Simulation summary

formula & system & functional & remark & thermochemical threshold energy at 0 K [eV] \\
\hline
gas-phase dissociative ionization e⁻ + Rh(Me-amd)(CO) → Rh(CO)⁺ + Me-amd + 2 e⁻ & Me-amd: N,N'-dimethylacetamidinato & B2GP-PLYP-D3(BJ)//ωB97X-D3(BJ) & not checked against measurements & 11.34 \\